Within r2SCAN+rVV10, tetragonal Zn$_2$SnTe$_4$ (P-42m) is found to have a distance between the nearest zinc and tellurium atoms of 2.65 Å and a distance between the nearest tin and tellurium atoms of 2.78 Å. rhombohedral BaMg(SO$_4$)$_2$ (R-3) was studied in r2SCAN meta-GGA, where its phonon cutoff frequency equals 1223 cm-1, its highest zone-center longitudinal optical phonon frequency equals 1220 cm-1, its average phonon frequency equals 492 cm-1, its Debye temperature from the first moment of the phonon density of states equals 944 K, its maximum phonon gap equals 343 cm-1 and its zero-point energy correction equals 91.5 meV atom⁻¹. Within r2SCAN meta-GGA, orthorhombic CaY$_2$S$_4$ (Pnma) is found to have a static ε$_r$ of 15. trigonal MgZn$_4$S$_5$ (P3m1) was studied in r2SCAN meta-GGA, where its largest linear electro-optic coefficient equals 1.23 pm/V, its maximum electro-optic figure of merit n³r equals 13.8 pm/V and its maximum electro-optic figure of merit n³r/ε (ε along the field) equals 1.69 pm/V. Within r2SCAN + SOC, p-type conduction in rhombohedral Sr$_3$ScIrO$_6$ (R-3c) (remark: The holes are so heavy that they may hop rather than move in bands, which the calculation assumes) is found to have a maximum S²σ/τ at 300 K of 8.6 ×10¹⁰ W/(m K² s), a maximum S²σ/τ at 600 K of 7.0 ×10¹⁰ W/(m K² s) and a maximum S²σ/τ at 900 K of 5.5 ×10¹⁰ W/(m K² s). tetragonal BaIr$_2$P$_2$ (I4/mmm) was studied in r2SCAN meta-GGA, where its dν/dP of the highest-wavenumber mode equals 2.8 cm-1/GPa, its Grueneisen coefficient of the highest-lying vibrational mode equals 0.66, its γ$_{min}$ for phonon modes with ω ≥ 50 cm-1 equals 0.66 and its modulus of volume elasticity equals 102 GPa. PbMn2SnO8 (Cmmm) was studied in r2SCAN+U, where its vib. free energy (50 K) equals 71 meV atom⁻¹, its vib. free energy (100 K) equals 70 meV atom⁻¹, its vib. free energy (200 K) equals 62 meV atom⁻¹, its vib. free energy (298 K) equals 47 meV atom⁻¹, its vib. free energy (600 K) equals -33 meV atom⁻¹ and its vib. free energy (1000 K) equals -194 meV atom⁻¹. Within HSE06 + SOC, electrons in K4SiO4 (P21/c) is found to have a maximum S²σ/τ at 300 K of 2.9 ×10¹⁰ W/(m K² s), a maximum S²σ/τ at 600 K of 8.2 ×10¹⁰ W/(m K² s) and a maximum S²σ/τ at 900 K of 14 ×10¹⁰ W/(m K² s).